Simulation summary

Crystal  Space group  Case  Theory  Calculated E_gap [eV]
In4AlP2As3  Cm  -  HSE  1.10
SrO2  Cmcm, no. 63  (100) surface plane, film thickness 10.3 Å  HSE12  4.37
BaIrRhP2  I-4m2, no. 119  (100) surface plane, film thickness 3.9 Å  HISS  0.00
HfMo2Ga2  P4/mbm  -  HSE  0.00
Bi2Sb4SeTe8  C2/m, no. 12  2D slab, 1L  r²SCAN+D3(BJ)  0.88
Ba8AuIn2  C2/m  (001) surface, 22.7 Å film  HSE  0.00
V8Cr  I4/mmm, no. 139  (100) surface plane, film thickness 17.7 Å  HSE03  0.00
PdAu2In  I-4m2  (100) surface, 6.2 Å film  HSE  0.00